First-principles data

* RbAuSe (Cmcm), +2.4% equibiaxial strain in (100), other strain components zero: DFT (PBEsol) computed energy band gap 1.6 eV
* HfSn3O8 (Pmmm), +3% biaxial strain in the (010) plane: HSE06@PBE computed energy band gap 2.8 eV